crystal, symmetry, system, theory, remark, result, experiment
FePt2 (001), I4/mmm, 5.7 Å film, MS-B86bl, doubtful: it includes the strain energy of another functional's geometry, γ_surf 1.65 J/m2, -
V10Mn (001), C2/m, 14.6 Å film, DFT-HSE06, -, calculated band gap Eg 0.00 eV, -
HfTa3N6, P21/m, -, DFT-r2SCAN, -, DOS near EF (about ±0.4 eV) 0.216 states/eV per atom, -
La4N2O3, C2/m, -, DFT-PBEsol, -, average volume per atom 18.8 Å³ per atom, -
Sb2SSeI2, Pm, "two-dimensional (2D) nanosheet, 2 layers", HSE06+D3(BJ), doubtful, EA 4.40 eV, -
WMoS3Se, -, sheet, DFT-PBEsol, doubtful, EA 3.79 eV, -
cotunnite-type CaF2, -, "Ba atom occupying a Ca lattice site, 6.25% Ba", HISS, -, calculated widest gap in the density of states around EF 10.88 eV; calculated gap between the highest occupied and lowest unoccupied levels 10.88 eV, undoped CaF2 (Fm-3m): band gap 12.0 eV (298 K)
RuRhAl2, Fm-3m, "Ir atom occupying a Rh lattice site, 1 in 8", DFT-r2SCAN, doubtful, DOS near EF (about ±0.4 eV) 0.368 states/eV per atom, -
TiAuAl, I4mm, -, OFR2, -, DOS near EF (about ±0.4 eV) 0.595 states/eV per atom, -
PuI3, Cmcm, "two-dimensional (2D) nanosheet, 1 layer", rVV10, doubtful, DOS near EF (about ±0.2 eV) 1.359 states/eV per atom; spin polarization near the Fermi level 100 %, -
Zr6IrCu5, Cmmm, "(010) surface, 20.4 Å film", DFT-r2SCAN, -, DOS near EF (about ±0.2 eV) 0.975 states/eV per atom, -
In3GaSe2S2, P3m1, "As atom occupying a S lattice site (site 4 of 4), 1 in 12", r2SCAN+rVV10, "doubtful: the moment doesn't fit the electron count, so bands are partly filled on this k-mesh", net μ_spin per cell 0.556 Bohr magnetons; maximum spin magnetic moment on a single atom 0.131 Bohr magnetons, -
Mo2RhNi, P4/mmm, -, PET-OMat-S (machine-learned potential), -, average volume per atom 14.0 Å³ per atom, -
TaIr3, R-3m, -, DFT-r2SCAN, -, lattice parameter a 5.532 angstrom; unit cell dimension c 20.12 angstrom; density 21.23 g cm⁻³; mean nearest-neighbour (NN) spacing 2.724 angstrom; closest atom–atom distance 2.715 angstrom, TaIr3 (Pm-3m): density 20.6 g/cm³ (approximate)
Ta8Nb2C7S, C2/m, middle pair, HISS, doubtful: it includes the strain energy of another functional's geometry, pair association energy (negative favors association) 0.125 eV, -
TiPd6In, P4/mmm, "V substituting for Ti, 1 in 4", DFT-r2SCAN, -, lattice parameter a 3.943 angstrom; unit cell dimension c 7.874 angstrom; average nearest-neighbor distance at the 12-coordinate dopant site 2.726 angstrom; relative change in volume per atom -0.409 %, -
SrZnAsF, P4/nmm, -, HISS, -, calculated band gap Eg 1.78 eV, -
In4Al4P3As5, Cm, "neutral antisite As on the Al sublattice (next to 2 As and 2 P), 32-atom cell", DFT-r2SCAN, -, calculated widest gap in the density of states around EF 0.564 eV; calculated gap between the highest occupied and lowest unoccupied levels 0.564 eV, -
CaRuCoAs2, I-4m2, -, DFT-HSE06, -, calculated band gap Eg 0.00 eV, -
CaAuZn3, C2/c, "In atom occupying an Au lattice site, 1 in 6", r2SCAN+D3(BJ)-ATM, -, energy of substitution 0.81 eV, -
Pd5Zn2Si (100), Pbam, 13.4 Å film, r2SCAN+D3(BJ), doubtful: it includes the strain energy of another functional's geometry, γ_surf 1.90 J/m2, -
Mg4PdAl (100), I422, 6.7 Å film, MS-B86bl, -, WF 3.16 eV, -
HfTe2, R-3m, "two-dimensional (2D) nanosheet, 2 layers", r2SCAN+D3(BJ), -, DOS near EF (about ±0.2 eV) 0.176 states/eV per atom, -
CuInSiSe4, C2, -, DFT-HSE06, -, calculated band gap Eg 2.21 eV, -